Calculated properties

PBEsol predicts that CuIrS2 (P21/m, #11) has a B_0 of 124 GPa.